When the reaction Rh(acac)(cod)* + H* → Rh(cod)* + Hacac* on Rh(111) precovered with 10.2 H per nm² (1.57 nm² cell, Hacac: acetylacetone (enol), acac: acetylacetonate, cod: 1,5-cyclooctadiene) is calculated with harmonic transition-state theory on rev-vdW-DF2 (remark: this method missed its lab check on clean surfaces' barriers; the barrier may be too low, as DFT didn't follow the whole path; DFT didn't follow the whole path; may be too fast, as any rise to the separated fragments isn't counted), the log10 of the forward rate constant in s⁻¹ (200 °C, per site at unit coverages) is 1.5, the log10 of the forward rate constant in s⁻¹ (300 °C, per site at unit coverages) is 3.8 and the log10 of the forward rate constant in s⁻¹ (400 °C, per site at unit coverages) is 5.4. We ran harmonic transition-state theory on optB88-vdW//rev-vdW-DF2 on SiH2N(CH3)2(a) → SiHN(CH3)2(a) + H(a) on NiSi(111)-Ni/Si (remark: the same calculation in rev-vdW-DF2 missed its lab check on barriers; the surface itself rearranges) and found that its log10 of the forward rate constant in s⁻¹ (200 °C) is 5.0, its log10 of the forward rate constant in s⁻¹ (300 °C) is 6.3, its log10 of the forward rate constant in s⁻¹ (400 °C) is 7.3 and its log10 of the backward rate constant in s⁻¹ (300 °C, per site at unit coverages) is 3.1. We ran harmonic transition-state theory on RPBE//rev-vdW-DF2 on Mo(NH2)F4* dissociation to Mo(NH)F4* and H* on the Mo/N termination of β-Mo2N(001) and found that its log10 of the forward rate constant in s⁻¹ (200 °C) is 0.6, its log10 of the forward rate constant in s⁻¹ (300 °C) is 2.8, its log10 of the forward rate constant in s⁻¹ (400 °C) is 4.3 and its log10 of the backward rate constant in s⁻¹ (300 °C, per site at unit coverages) is 1.7. When the elementary step *OH → *H + *O on Mo(321) is calculated with harmonic transition-state theory on r2SCAN+rVV10//rev-vdW-DF2 (remark: the same calculation in rev-vdW-DF2 missed its lab check on barriers), the log10 of the forward rate constant in s⁻¹ (200 °C) is 4.9, the log10 of the forward rate constant in s⁻¹ (300 °C) is 6.3, the log10 of the forward rate constant in s⁻¹ (400 °C) is 7.3 and the log10 of the backward rate constant in s⁻¹ (300 °C, per site at unit coverages) is -1.8. We ran harmonic transition-state theory on optB88-vdW//rev-vdW-DF2 on the reaction Ru(cymene)(chd)* → Ru(cyclo[CH2CHCHCHCHCH])(cymene)* + H* on Ru(0001) precovered with 5.0 H per nm² (1.59 nm² cell, chd: 1,3-cyclohexadiene, cymene: p-cymene) (remark: the same calculation in rev-vdW-DF2 missed its lab check on clean surfaces' barriers; the search may have missed a lower arrangement of the layer; may be too fast, as any rise to the separated fragments isn't counted) and found that its log10 of the forward rate constant in s⁻¹ (200 °C) is 6.2, its log10 of the forward rate constant in s⁻¹ (300 °C) is 7.5 and its log10 of the forward rate constant in s⁻¹ (400 °C) is 8.4. We ran harmonic transition-state theory on rev-vdW-DF2 on the reaction cyclo[CCHCHCHCH]* → CHCHCHCHC* on Si-terminated tetragonal MoSi2(112) (remark: this method missed its lab check on barriers; the barrier may be too low, as DFT didn't follow the whole path) and found that its log10 of the forward rate constant in s⁻¹ (200 °C) is 4.7, its log10 of the forward rate constant in s⁻¹ (300 °C) is 6.2 and its log10 of the forward rate constant in s⁻¹ (400 °C) is 7.2. When the reaction Ta(CH3)2NCl2* → Ta(CH3)NCl2* + CH3* on N-terminated ε-TaN(10-11) is calculated with harmonic transition-state theory on RPBE//rev-vdW-DF2, the log10 of the forward rate constant in s⁻¹ (200 °C) is 9.8, the log10 of the forward rate constant in s⁻¹ (300 °C) is 10.4, the log10 of the forward rate constant in s⁻¹ (400 °C) is 10.9 and the log10 of the backward rate constant in s⁻¹ (300 °C, per site at unit coverages) is -1.1. When the reaction SiBr4* → SiBr3* + Br* on Si-terminated C54-TiSi2(111) is calculated with harmonic transition-state theory on r2SCAN+rVV10//rev-vdW-DF2 (remark: the same calculation in rev-vdW-DF2 missed its lab check on barriers), the log10 of the forward rate constant in s⁻¹ (200 °C) is 7.5, the log10 of the forward rate constant in s⁻¹ (300 °C) is 8.4, the log10 of the forward rate constant in s⁻¹ (400 °C) is 9.1, the log10 of the backward rate constant in s⁻¹ (300 °C, per site at unit coverages) is -0.5 and the log10 of the reaction probability per collision from the gas (300 °C) is -4.3. We ran harmonic transition-state theory on optB88-vdW//rev-vdW-DF2 on the reaction cyclo[CH(SiH3)CHCHCHCH]* → (Cp)* + SiH3* on Co/Si-terminated CoSi(100) (remark: the same calculation in rev-vdW-DF2 missed its lab check on barriers; it probably has a faster way to split) and found that its log10 of the forward rate constant in s⁻¹ (200 °C) is 5.2, its log10 of the forward rate constant in s⁻¹ (300 °C) is 6.5, its log10 of the forward rate constant in s⁻¹ (400 °C) is 7.5, its log10 of the backward rate constant in s⁻¹ (300 °C, per site at unit coverages) is 4.6 and its log10 of the reaction probability per collision from the gas (300 °C) is 0.0. We ran harmonic transition-state theory on optB88-vdW//rev-vdW-DF2 on the reaction OC(O)CC(O)CF2O* → OC(O)CC(O)CFO* + F* on Cu(111) (remark: the same calculation in rev-vdW-DF2 missed its lab check on barriers) and found that its log10 of the forward rate constant in s⁻¹ (200 °C) is 11.7, its log10 of the forward rate constant in s⁻¹ (300 °C) is 11.9, its log10 of the forward rate constant in s⁻¹ (400 °C) is 12.0 and its log10 of the backward rate constant in s⁻¹ (300 °C, per site at unit coverages) is 4.7. We ran harmonic transition-state theory on rev-vdW-DF2 on CH3N(CH)CH2CH2N(CH3)CH3(a) → CH3N(C)CH2CH2N(CH3)CH3(a) + H(a) on NiAl(110)-Al/Ni (remark: this method missed its lab check on barriers) and found that its log10 of the forward rate constant in s⁻¹ (200 °C) is 6.9, its log10 of the forward rate constant in s⁻¹ (300 °C) is 8.2, its log10 of the forward rate constant in s⁻¹ (400 °C) is 9.1 and its log10 of the backward rate constant in s⁻¹ (300 °C, per site at unit coverages) is 5.6. When the surface reaction Al(acac)(CH3)(ads) → Al(CH3)(ads) + acac(ads) on IrAl(110) with Al/Ir termination (acac: acetylacetonate) is calculated with harmonic transition-state theory on r2SCAN+rVV10//rev-vdW-DF2 (remark: the same calculation in rev-vdW-DF2 missed its lab check on barriers; the saddle has no imaginary mode on a rigid slab; the surface itself rearranges; DFT didn't follow the whole path), the log10 of the forward rate constant in s⁻¹ (200 °C) is -2.7, the log10 of the forward rate constant in s⁻¹ (300 °C) is 0.1, the log10 of the forward rate constant in s⁻¹ (400 °C) is 2.1 and the log10 of the backward rate constant in s⁻¹ (300 °C, per site at unit coverages) is 5.6. When Rh(CH2CHCH2)2* + H* → Rh(CH2CHCH2)* + CH3CHCH2* on Si-terminated RhSi(011) (MnP-type, b < a < c) is calculated with harmonic transition-state theory on rev-vdW-DF2 (remark: this method missed its lab check on barriers; the saddle is only one stage's, and another may be higher; DFT didn't follow the whole path), the log10 of the forward rate constant in s⁻¹ (200 °C, per site at unit coverages) is 4.6, the log10 of the forward rate constant in s⁻¹ (300 °C, per site at unit coverages) is 6.3, the log10 of the forward rate constant in s⁻¹ (400 °C, per site at unit coverages) is 7.5 and the log10 of the backward rate constant in s⁻¹ (300 °C, per site at unit coverages) is 1.9. We ran harmonic transition-state theory on rev-vdW-DF2 on cyclo[CH2CH2CH2CH2CH2CH2]* -> cyclo[CH2CH2CH2CH2CH2CH]* + H* on Al-terminated Al3Ti(110) (remark: this method missed its lab check on barriers) and found that its log10 of the forward rate constant in s⁻¹ (200 °C) is -3.4, its log10 of the forward rate constant in s⁻¹ (300 °C) is -0.6, its log10 of the forward rate constant in s⁻¹ (400 °C) is 1.3, its log10 of the backward rate constant in s⁻¹ (300 °C, per site at unit coverages) is 4.0 and its log10 of the reaction probability per collision from the gas (300 °C) is -12.5. We ran harmonic transition-state theory on r2SCAN+rVV10//rev-vdW-DF2 on the reaction SiClCH3* → CH3* + SiCl* on Si-terminated CoSi2(111) (remark: the same calculation in rev-vdW-DF2 missed its lab check on barriers) and found that its log10 of the forward rate constant in s⁻¹ (200 °C) is -1.8, its log10 of the forward rate constant in s⁻¹ (300 °C) is 0.8, its log10 of the forward rate constant in s⁻¹ (400 °C) is 2.5 and its log10 of the backward rate constant in s⁻¹ (300 °C, per site at unit coverages) is 0.2. When the elementary step BN* → B* + N* on the Ru/Si-terminated (110) surface of RuSi in the CsCl structure is calculated with harmonic transition-state theory on optB88-vdW//rev-vdW-DF2 (remark: the same calculation in rev-vdW-DF2 missed its lab check on barriers; the surface itself rearranges; only an estimate, as no saddle converged), the log10 of the forward rate constant in s⁻¹ (200 °C) is -2.9, the log10 of the forward rate constant in s⁻¹ (300 °C) is -0.2, the log10 of the forward rate constant in s⁻¹ (400 °C) is 1.7 and the log10 of the backward rate constant in s⁻¹ (300 °C, per site at unit coverages) is 9.9. When SiH* dissociation to H* and Si* on δ-Ni2Si(100) with Ni termination (indexed with b < a < c) is calculated with harmonic transition-state theory on RPBE//rev-vdW-DF2, the log10 of the forward rate constant in s⁻¹ (200 °C) is 9.9, the log10 of the forward rate constant in s⁻¹ (300 °C) is 10.5 and the log10 of the forward rate constant in s⁻¹ (400 °C) is 10.9. When the reaction Al(EtCp)Cl2* → Al(EtCp)Cl* + Cl* on Al-terminated RuAl(100) is calculated with harmonic transition-state theory on RPBE//rev-vdW-DF2 (remark: the saddle has no imaginary mode on a rigid slab), the log10 of the forward rate constant in s⁻¹ (200 °C) is 10.8, the log10 of the forward rate constant in s⁻¹ (300 °C) is 11.3, the log10 of the forward rate constant in s⁻¹ (400 °C) is 11.7, the log10 of the backward rate constant in s⁻¹ (300 °C, per site at unit coverages) is 10.5 and the log10 of the reaction probability per collision from the gas (300 °C) is -0.1. When *TiI4 + *H → *TiI3 + *HI over Si-terminated TiSi(210) (cell axes b < c < a) is calculated with harmonic transition-state theory on RPBE//rev-vdW-DF2 (remark: probably too high; no saddle, and the path may rise further), the log10 of the forward rate constant in s⁻¹ (200 °C, per site at unit coverages) is -3.5, the log10 of the forward rate constant in s⁻¹ (300 °C, per site at unit coverages) is -0.3, the log10 of the forward rate constant in s⁻¹ (400 °C, per site at unit coverages) is 1.9 and the log10 of the backward rate constant in s⁻¹ (300 °C, per site at unit coverages) is 4.1. When the reaction HCN* → CH* + N* on Si-terminated IrSi(011) (axes b < a < c) is calculated with harmonic transition-state theory on optB88-vdW//rev-vdW-DF2 (remark: the same calculation in rev-vdW-DF2 missed its lab check on barriers; a much lower path may exist), the log10 of the forward rate constant in s⁻¹ (200 °C) is -11.2, the log10 of the forward rate constant in s⁻¹ (300 °C) is -7.0, the log10 of the forward rate constant in s⁻¹ (400 °C) is -4.1, the log10 of the backward rate constant in s⁻¹ (300 °C, per site at unit coverages) is 5.5 and the log10 of the reaction probability per collision from the gas (300 °C) is -14.3. When the reaction Al(CH3CH(CH2)CH3)2* + Ti(N(CH3)2)2Cl2* → Al(CH3CH(CH2)CH3)2Cl* + Ti(N(CH3)2)2Cl* on Al-terminated γ-TiAl(110) is calculated with harmonic transition-state theory on optB88-vdW//rev-vdW-DF2 (remark: the same calculation in rev-vdW-DF2 missed its lab check on barriers), the log10 of the forward rate constant in s⁻¹ (200 °C, per site at unit coverages) is 7.9, the log10 of the forward rate constant in s⁻¹ (300 °C, per site at unit coverages) is 8.8, the log10 of the forward rate constant in s⁻¹ (400 °C, per site at unit coverages) is 9.5 and the log10 of the backward rate constant in s⁻¹ (300 °C, per site at unit coverages) is 8.1. We ran harmonic transition-state theory on r2SCAN+rVV10//rev-vdW-DF2 on the reaction C2H4* + O* → CH2CH* + OH* on Pt(111) (remark: the same calculation in rev-vdW-DF2 missed its lab check on barriers) and found that its log10 of the forward rate constant in s⁻¹ (200 °C, per site at unit coverages) is -1.6, its log10 of the forward rate constant in s⁻¹ (300 °C, per site at unit coverages) is 1.0, its log10 of the forward rate constant in s⁻¹ (400 °C, per site at unit coverages) is 2.7 and its log10 of the backward rate constant in s⁻¹ (300 °C, per site at unit coverages) is 1.4. When the reaction Ti(NH2)I2* → Ti(NH2)I* + I* on N/Ti-terminated TiN(100) is calculated with harmonic transition-state theory on optB88-vdW//rev-vdW-DF2 (remark: the same calculation in rev-vdW-DF2 missed its lab check on barriers), the log10 of the forward rate constant in s⁻¹ (200 °C) is 7.0, the log10 of the forward rate constant in s⁻¹ (300 °C) is 8.0, the log10 of the forward rate constant in s⁻¹ (400 °C) is 8.6 and the log10 of the backward rate constant in s⁻¹ (300 °C, per site at unit coverages) is 12.3. We ran harmonic transition-state theory on optB88-vdW//rev-vdW-DF2 on the reaction Sc(CH3NCH2)* → Sc* + CH3NCH2* on Al/Sc-terminated Al3Sc(111) (remark: the same calculation in rev-vdW-DF2 missed its lab check on barriers; the saddle is mainly another motion than the bond's breaking) and found that its log10 of the forward rate constant in s⁻¹ (200 °C) is 2.4, its log10 of the forward rate constant in s⁻¹ (300 °C) is 4.2, its log10 of the forward rate constant in s⁻¹ (400 °C) is 5.4 and its log10 of the backward rate constant in s⁻¹ (300 °C, per site at unit coverages) is 8.5.